HSE12s gives iron substituting for aluminum (Fe_Al) (site 3 of 3) in Co5NiAl6 (#10) (1 in 18) an electronic density of states near the Fermi level (within about 0.4 eV) of 0.265 states/eV per atom, a spin polarisation near the Fermi level of -26.89 %, a total spin magnetic moment of the cell of 23.56 Bohr magnetons and a maximum atom-resolved spin moment of 3.446 Bohr magnetons. optB86b-vdW predicts that Pd2NiAu3Sn6 (#12) has an electronic density of states near the Fermi level (within about 0.4 eV) of 0.405 states/eV per atom. AM05 predicts that Ti8Sn (I4/mmm) has an electronic density of states near the Fermi level (within about 0.4 eV) of 1.338 states/eV per atom. optB88-vdW predicts that BaPt4Ge12 (#204) has an electronic density of states near the Fermi level (within about 0.4 eV) of 0.498 states/eV per atom.